PBE hop and exchange barriers with kinetic Monte Carlo run on copper homoepitaxy on the (100) surface with +2% lattice strain, a growth temperature of 308 K and a growth rate of 0.001 ML/s finished: proportion of atoms entering the seed by place exchange = 0.0 %